{"compound": "Ba₃Hf₂O₇", "space_group": "I4/mmm", "system": "+1.5% biaxial strain in the (100) plane, other dimensions held", "method": "DFT-r2SCAN", "average nearest-neighbor distance [Å]": 2.280, "min. Ba–1NN distance [Å]": 2.743, "longest Ba–X distance (X = first-shell neighbor) [Å]": 2.993}
{"compound": "Zr2NbCo2", "space_group": "Immm", "system": "+3.6% biaxial strain in the (001) plane, other dimensions held", "method": "DFT-r2SCAN", "average nearest-neighbor distance [Å]": 2.626, "min. Co–1NN distance [Å]": 2.455, "longest Co–X distance (X = first-shell neighbor) [Å]": 2.609}
{"compound": "ZrGeO₄", "space_group": "C2/m", "system": "on the lattice of TiGeO4", "method": "DFT-HSE06", "average nearest-neighbor distance [Å]": 1.848, "⟨d⟩ from the Zr site to its 6 NNs [Å]": 1.994}
{"compound": "B2 NiAl", "system": "+4.5% shear strain between [001] and [110]", "method": "DFT-r2SCAN", "average nearest-neighbor distance [Å]": 2.427, "min. Ni–1NN distance [Å]": 2.427, "longest Ni–X distance (X = first-shell neighbor) [Å]": 2.532}
{"compound": "Cs₂YbCl₄", "space_group": "I4/mmm", "system": "+1.5% biaxial strain in the (001) plane, other dimensions held", "method": "DFT-PBEsol", "average nearest-neighbor distance [Å]": 2.882}
{"compound": "Ta₄ZrVN₆", "space_group": "P6̄", "system": "on the lattice of Ta4NbVN6", "method": "DFT-r2SCAN", "average nearest-neighbor distance [Å]": 2.063, "⟨d⟩ from the Zr site to its 6 NNs [Å]": 2.214}
{"compound": "Pb₂HgSSe₂", "space_group": "P3m1", "system": "on the lattice of Cd2HgSSe2", "method": "DFT-r2SCAN", "remark": "doubtful: a control may not isolate what it is meant to, or may not be quite as described", "average nearest-neighbor distance [Å]": 2.706, "⟨d⟩ from the Pb site to its 4 NNs [Å]": 2.816}
{"compound": "LaEuPo2", "space_group": "P4/mmm", "system": "+2.25% shear strain between [001] and [100]", "method": "DFT-PBEsol", "average nearest-neighbor distance [Å]": 3.269, "min. Eu–1NN distance [Å]": 3.269, "longest Eu–X distance (X = first-shell neighbor) [Å]": 3.271}
{"compound": "InGa₃AsBi₃", "space_group": "R3m", "system": "on the lattice of InGa3AsSb3", "method": "DFT-r2SCAN", "average nearest-neighbor distance [Å]": 2.603, "⟨d⟩ from the Bi site to its 4 NNs [Å]": 2.707}
{"compound": "WRu2Ni", "space_group": "P4/mmm", "system": "+2% uniaxial strain along [001], other dimensions held", "method": "DFT-r2SCAN", "average nearest-neighbor distance [Å]": 2.665, "min. Ru–1NN distance [Å]": 2.665, "longest Ru–X distance (X = first-shell neighbor) [Å]": 2.702}
{"compound": "NiCoO₂", "space_group": "R3̄m", "system": "on the lattice of PtCoO2", "method": "DFT-r2SCAN", "average nearest-neighbor distance [Å]": 1.929, "⟨d⟩ from the Ni site to its 2 NNs [Å]": 1.939}
{"compound": "VWRhNi", "space_group": "Pmmm", "system": "on the lattice of VWRhPt", "method": "DFT-PBEsol", "average nearest-neighbor distance [Å]": 2.689, "⟨d⟩ from the Ni site to its 12 NNs [Å]": 2.711}
{"compound": "Fr₃CsPt₂H₄", "space_group": "Amm2", "system": "+3% biaxial strain in the (100) plane, other dimensions held", "method": "DFT-HSE06", "average nearest-neighbor distance [Å]": 2.289, "min. Fr–1NN distance [Å]": 3.214, "longest Fr–X distance (X = first-shell neighbor) [Å]": 3.782}
{"compound": "Ga₂BiSbSe₄Te₂", "space_group": "Cm", "system": "on the lattice of In2BiSbSe4Te2", "method": "r2SCAN+D3(BJ)", "average nearest-neighbor distance [Å]": 2.624, "⟨d⟩ from the Ga site to its 6 NNs [Å]": 2.899}
{"compound": "WPt₂Ni", "space_group": "I4̄m2", "system": "on the lattice of TaPt2Ni", "method": "DFT-r2SCAN", "average nearest-neighbor distance [Å]": 2.709, "⟨d⟩ from the W site to its 12 NNs [Å]": 2.739}
{"compound": "FeSeS", "space_group": "Pmn21", "system": "+2.25% shear strain between [010] and [001]", "method": "DFT-r2SCAN", "average nearest-neighbor distance [Å]": 2.269, "min. S–1NN distance [Å]": 2.212, "longest S–X distance (X = first-shell neighbor) [Å]": 2.403}